DFT results

At the r2SCAN+rVV10 level, Sr2Bi4Ti5O18 (Aea2) shows a bulk modulus B of 104 GPa.